Calculated properties

- Cu4ZnCdGe2S4Te4 in P1: r2SCAN volume 23.2 Å^3/atom
- MgHf2Ir3 in P4/mmm: PBEsol volume 16.4 Å^3/atom